DFT results

We ran evGW@r2SCAN on GaIn2N3 (space group Cc, #9) and found that its median optical transition energy is 5.841 eV.